Compound  System  Theory  Remark  Quadrupole coupling C_Q of ¹⁷O [MHz]
amorphous indium gallium zinc oxide with an atomic ratio of In:Ga:Zn = 10:1:1  O atom (bonded to 2 In and 1 Zn; 2.89 Å from the defect) at an O vacancy (charge 0; the missing O was bonded to 3 In; nearest metals In at 1.5 Å, In at 1.9 Å, In at 2.6 Å, In at 3.0 Å and In at 3.5 Å)  LAK on r2SCAN geometries  such values missed their lab check; a learned potential made the glass  5.16